RPA@r2SCAN predicts that Nb2Sn [I4/mmm] has a formation energy from the elements of -0.3 eV atom⁻¹.
PBEsol gives LiCuBi2Se4 [P2/m] (remark: doubtful: the gap is so narrow that the bands may be crossed or inverted) a calculated Eg^dir of 0.650 eV.